{"compound": "Al1 C1 N1 Si1", "space_group": "P3m1, no. 156", "system": "+3% (11-20) biaxial strain", "method": "DFT-r2SCAN", "volume per atom [A^3/atom]": 10.9}
{"compound": "As4Se3O4", "space_group": "Amm2", "method": "DFT-PBEsol", "mean density of states in a window of roughly ±0.4 eV centred on E_F [states/eV per atom]": 0.100}
{"compound": "B6 Nb2 Ta1", "space_group": "R-3m, no. 166", "method": "HISS+SOC", "volume per atom [A^3/atom]": 9.0}
{"compound": "Hg1 Mg1 Te2", "space_group": "P3m1, no. 156", "method": "DFT-HSE06", "volume per atom [A^3/atom]": 34.6}